compound  system  theory  remark  result
amorphous SiO2 with a surface F coverage of 4.1 nm⁻²  etch step (*O)2SiF2 + H(g) → (*O)SiHF2 + *O• (H• breaking the Si-O back bond, from the Si side), initial bond lengths of one Si at the site: Si–F 1.56, 1.58 Å and Si–O 1.60, 1.61 Å, 1.60 Å bond cleaved, 1.45 nm² cell  r2SCAN+rVV10  one patch of a glass that a learned potential made; one site of one small amorphous model; the surface is metastable, as it has a lower form  change in outward dipole moment per cell from the initial surface to the transition state -0.01 e Å; dipole change Δμ per cell along the outward surface normal (adsorbed-product state minus starting surface) 0.17 e Å
Si(111), with one H on each top Si atom  etch step (*Si)Si(OH)3 + H2O(g) + NH3(g) → *SiH + NH3(g) + Si(OH)4(g) (H2O breaking the last Si-Si back bond, with NH3 as the proton's relay; once the site has reacted with 2 H2O), 1.15 nm² cell  r2SCAN+rVV10  may include the relief of strain in an etched pit  Δμ per cell along the outward normal (final minus initial surface, any gaseous product removed) -0.15 e Å